Task: estimate the HSE06 result for La$_4$SnSe$_3$(100) surface [I4/mmm, tetragonal] (6.1 Å thick).
Answer: calculated bandgap energy 0.00 eV

Task: estimate the rev-vdW-DF2 result for TaNb$_2$Si$_2$(101) surface [P4/mbm, tetragonal] (12.3 Å thick) (remark: doubtful: it includes the strain energy of another functional's geometry).
Answer: surface energy γ 2.71 J/m2

Q: What does r2SCAN give for Sc$_3$VRu$_4$(110) surface [P4/mmm, tetragonal] (6.6 Å thick)?
A: The surface energy γ is 2.24 J/m2.

Task: estimate the LDA result for As incorporated on the S sublattice (As$_\text{S}$) (next to 1 Mo and 2 Nb) in Nb$_2$MoVS$_8$ [Pmm2, orthorhombic] (As doping level: 12.5%).
Answer: density of states within about 0.4 eV of the Fermi energy 0.681 states/eV per atom, near-E$_F$ spin polarization -1.86 %, net magnetic moment of the simulation cell (spin only) 0.750 μB and largest local spin magnetic moment μ$_{spin}$ 0.532 μB

Q: What does HSE06 give for Cd incorporated on the Sb sublattice (Cd$_\text{Sb}$) in HfPdSb [Pnma, orthorhombic] (1 of 8 replaced)?
A: The density of states within about 0.4 eV of the Fermi energy is 0.330 states/eV per atom.

Q: What does r2SCAN give for a neutral missing Al atom (v$_\text{Al}$) (14-fold site) in Ru$_5$CoAl$_6$ [P4/mmm, tetragonal] (24-atom host supercell)?
A: The average outward relaxation of the first-neighbor shell around the defect is -0.030 angstrom and the maximum host-atom displacement Δr$_{max}$ is 0.106 angstrom.

Task: estimate the r2SCAN result for a (110) film of MgY2Au (about 8 Å thick).
Answer: density of states within about 0.2 eV of the Fermi energy 0.902 states/eV per atom

Q: What does r²SCAN+rVV10 give for Ge7SbSSe6Te [P1] (far pair) (remark: doubtful: the reference from which the result counts may be unsound)?
A: The pairwise interaction energy ΔE$_{int}$ (positive = repulsive) is -0.064 eV.

Q: What does r2SCAN give for neutral H at an interstitial site (H$_\text{i}$) in LiRuF$_6$ [P312, trigonal] (24-atom host supercell)?
A: The maximum host-atom displacement Δr$_{max}$ is 0.284 angstrom.

Q: What does HSE06 give for a neutral missing Mn atom (v$_\text{Mn}$) in MnCr$_2$Se$_4$ [P$\bar{1}$, triclinic] (28-atom simulation cell, with respect to the elemental phases) (remark: doubtful: it includes the strain energy of another functional's geometry)?
A: The ΔE$_f$ is 2.45 eV.

Q: What does HSE06 give for kesterite CZTSe [I$\bar{4}$, tetragonal] (remark: doubtful)?
A: The calculated largest eigenvalue gap in the neighborhood of the Fermi level is 0.797 eV.
As measured, Cu2ZnSnSe4 (I-4) has a band gap of 1.0 eV (tetragonal).

Q: What does HSE06 give for Ga$_2$AlAs$_3$(100) surface [C2, monoclinic] (12.0 Å thick)?
A: The conduction band minimum below the vacuum level is 3.90 eV.

Task: estimate the rMS-RPBEl result for a neutral C interstitial in PtAu2 [P-3m1] (27-atom cell).
Answer: density of states within about 0.4 eV of the Fermi energy 0.427 states/eV per atom

Task: estimate the PBEsol result for LaY2Sc2 [P4/mbm].
Answer: c$_{33}$ 63.91 GPa, c$_{44}$ 30.81 GPa, Poisson's ratio ν$_H$ in the Hill approximation 0.270, polycrystalline longitudinal sound velocity 3.930 km s⁻¹, S-wave velocity of the polycrystalline material 2.206 km s⁻¹ and Debye temperature Θ$_D$ from the average sound velocity 236.8 K

Q: What does MS-PBEl give for ZrRu$_2$SiGe [I4mm, tetragonal]?
A: The formation energy per atom is -0.66 eV atom⁻¹.

Q: What does PBEsol give for Cs2Mg2Zn6As5P [Fmm2]?
A: The formation energy per atom is -0.38 eV atom⁻¹.

Q: What does HSE06 give for LiDySe2 [R-3m]?
A: The magnetization M is 1.25 μB per atom.

Q: What does r2SCAN give for the (11-20) surface of ScCo2ZnGe2 [P-3m1] (4.0 Å film)?
A: The vacuum work function is 4.52 eV.

Q: What does HSEsol give for a free-standing 2D crystal of manganese ditelluride [P$\bar{3}$m1, trigonal] (2 monolayers)?
A: The largest local spin magnetic moment μ$_{spin}$ is 4.015 μB.

Task: estimate the r2SCAN result for Cu3Ga [Pmmn].
Answer: volume per atom 12.1 Å³/atom

Task: estimate the BLYP result for Bi incorporated on the Te sublattice (Bi$_\text{Te}$) (site 4 of 6) in CdHgTe$_2$ [P3m1, trigonal] (1 of 24 replaced) (remark: doubtful: it includes the strain energy of another functional's geometry).
Answer: substitutional energy 1.17 eV

Q: What does PET-OMat-S (machine-learned potential) give for Mn substituting for Ti in TiIrSi [P31m] (1 in 9)?
A: The substitutional energy is 1.43 eV.

Task: estimate the PBEsol result for RbK2Br3 [P-3m1].
Answer: direction-averaged hole mass m$_h$ (harmonic mean) 1.283 m0

Q: What does WC give for the (11-20) surface of ZrCuAl [P-6m2] (6.3 Å film)?
A: The vacuum work function is 3.85 eV.